First-principles data

| Crystal | Space group | Functional | Result |
|---|---|---|---|
| Cu2SiSe3 | Cmc21 | DFT-r2SCAN | largest longitudinal e 0.21 C/m²; largest longitudinal d 1.6 pC/N; largest shear d 3.0 pC/N; size of hydrostatic d 1.2 pC/N; largest longitudinal g 14.0 mV m/N; largest thickness coupling k2 0.3 % |
| ZnBeS2 | Pmn21 | DFT-r2SCAN | largest longitudinal e 0.06 C/m²; largest longitudinal d 0.5 pC/N; largest shear d 1.1 pC/N; size of hydrostatic d 0.1 pC/N; largest longitudinal g 7.0 mV m/N; largest thickness coupling k2 0.0 % |
| Ga2Se2S | Cc | DFT-r2SCAN | largest longitudinal e 0.21 C/m²; largest longitudinal d 3.8 pC/N; largest shear d 6.9 pC/N; size of hydrostatic d 2.8 pC/N; largest longitudinal g 49.3 mV m/N; largest thickness coupling k2 0.7 % |
| Fe6OF11 | Cm | r²SCAN+U and HSE06 | largest longitudinal e 0.20 C/m²; largest longitudinal d 2.3 pC/N; largest shear d 3.3 pC/N; size of hydrostatic d 0.3 pC/N; largest longitudinal g 34.3 mV m/N; largest thickness coupling k2 0.4 % |
| C6H16Cl2N2O3 | P21 | r²SCAN+rVV10 and r²SCAN | largest longitudinal e 0.08 C/m²; largest thickness coupling k2 0.4 %; largest clamped film e31f 0.18 C/m²; largest harvesting figure 0.8 GPa |
| TeSe2 | P1 | r²SCAN+rVV10 and r²SCAN | largest longitudinal e 1.00 C/m²; largest longitudinal d 83.8 pC/N; largest shear d 173 pC/N; size of hydrostatic d 12.9 pC/N; largest longitudinal g 313 mV m/N; largest thickness coupling k2 16.9 % |
| Al2GeS | I-42d | DFT-r2SCAN | largest longitudinal e 0.22 C/m²; largest longitudinal d 2.2 pC/N; largest shear d 4.4 pC/N; size of hydrostatic d 0.0 pC/N; largest longitudinal g 19.8 mV m/N; largest thickness coupling k2 0.3 % |
| ZnTa2O6 | P321 | DFT-r2SCAN | largest longitudinal e 0.17 C/m²; largest longitudinal d 0.8 pC/N; largest shear d 5.4 pC/N; size of hydrostatic d 0.0 pC/N; largest longitudinal g 3.7 mV m/N; largest thickness coupling k2 0.0 % |
| Nd3AgSiS7 | P63 | DFT-r2SCAN | largest longitudinal e 0.56 C/m²; largest longitudinal d 8.5 pC/N; largest shear d 12.1 pC/N; size of hydrostatic d 1.4 pC/N; largest longitudinal g 59.9 mV m/N; largest thickness coupling k2 1.9 % |
| MgSnAsP | Cc | r²SCAN+rVV10 and r²SCAN | largest longitudinal e 0.14 C/m²; largest longitudinal d 2.0 pC/N; largest shear d 3.7 pC/N; size of hydrostatic d 0.3 pC/N; largest longitudinal g 19.6 mV m/N; largest thickness coupling k2 0.2 % |
| CsAsF4 | P21 | DFT-r2SCAN | largest longitudinal e 0.23 C/m²; largest longitudinal d 12.1 pC/N; largest shear d 21.5 pC/N; size of hydrostatic d 5.3 pC/N; largest longitudinal g 233 mV m/N; largest thickness coupling k2 5.3 % |
| C12H14CuN4O5 | C2 | r²SCAN+rVV10 and HSE06 | largest longitudinal e 0.13 C/m²; largest thickness coupling k2 1.7 %; largest clamped film e31f 0.19 C/m²; largest harvesting figure 1.1 GPa |